Calculated properties

r2SCAN+rVV10 gives Li4ThBi2Te [R-3m] a ρ of 6.38 g/cm³, a signed distance to the hull of all other phases (positive above) of 6 meV per atom and an E_coh of 3.43 eV atom⁻¹.

r2SCAN+rVV10 gives beta-GaAlO3 a cell volume per atom of 10 Å³/atom.

r2SCAN+rVV10 gives the (40-3) LaTa2O6 surface [C2/m] a specific surface energy of 1.1 J/m2.

DFT-LDA predicts that ordered NiGe0.5Si0.5 [Pmn21] has a magnetization M of 0.0 μ_B/atom.

r2SCAN+U ΔSCF, scaled to measurement predicts that LiSr4B3N6 [Im-3m] has an est. first 4f-to-5d transition energy of Ce(III) in absorption of 2.66 eV.

r2SCANh gives In15Mo8SbO48 [Cmm2] (remark: the magnetic order is undecided) a magnetization M of 0.0 μ_B/atom.

r2SCAN+rVV10 predicts that ZrRh2SnSb2 [P-42m] has a shear elastic modulus of 44 GPa and an elastic modulus of 118 GPa.

r2SCAN meta-GGA predicts that PtBe [R-3m] has a magnetization M of 0.0 μ_B/atom.

r2SCAN+rVV10 predicts that the (101) In5Bi3O surface [I4/mcm] (remark: perhaps lowered by a distortion) has a specific surface energy of 0.5 J/m2.

r2SCAN meta-GGA gives CuScO3 [Pnma] a cell volume per atom of 10 Å³/atom.

r2SCAN+U gives V4WMo3O22 [Cc] a magnetization M of 0.0 μ_B/atom.

r2SCAN meta-GGA gives Th2CAs [R-3m] a magnetization M of 0.0 μ_B/atom.

r2SCAN+rVV10 gives the (111) Ba3PbO5 surface [P4/ncc] a specific surface energy of 0.8 J/m2.

r2SCAN+rVV10 predicts that the (111) surface of vacancy-ordered double perovskite K2TiCl6 [Fm-3m] has an ionization potential (semilocal DFT) of 7.00 eV and a semilocal electron affinity χ = E_vac − EC of 4.65 eV.

r2SCAN meta-GGA predicts that the (0001) KSc6Zr2N9 surface [P63/mmc] (remark: may be polar) has a specific surface energy of 2.2 J/m2.

r2SCAN meta-GGA gives the (001) Ir4GeSb3 surface [P21/m] a specific surface energy of 1.0 J/m2.

an optimally tuned hybrid with spin-orbit coupling predicts that BaBi2O6 [P-31m] has a calculated band gap Eg of 3.4 eV. When it is measured, the optical gap is 2.6 eV (diffuse reflectance).

r2SCAN meta-GGA gives Ti7N8 [P-3m1] a heat of formation of -1.7 eV atom⁻¹.

r2SCAN+U predicts that FeSc4V3O16 [P-4m2] has a bulk elastic modulus of 160 GPa.

HSE06+D3 gives NaAs4S6Br [C2/m] a cell volume per atom of 24 Å³/atom.

r2SCAN meta-GGA predicts that Rh4Pd4Zn6Te [P4mm] has a cell volume per atom of 15 Å³/atom.

r2SCAN meta-GGA gives Pt4Ge [Cmmm] a ρ of 17.60 g/cm³, a signed distance to the hull of all other phases (positive above) of 17 meV per atom, an E_coh of 5.56 eV atom⁻¹ and a DOS at the Fermi level of 0.47 per eV per atom.

r2SCAN meta-GGA gives BaAu2SnSe4 [P-421c] a cell volume per atom of 29 Å³/atom.

r2SCAN+U+rVV10 predicts that the (101) CuSO4 surface [Pnma] has a specific surface energy of 0.7 J/m2.